Simulation summary

Calculations on In2Ga2PSb3 (space group R-3m, No. 166) with HSE12s yield a calculated energy band gap of 0.00 eV.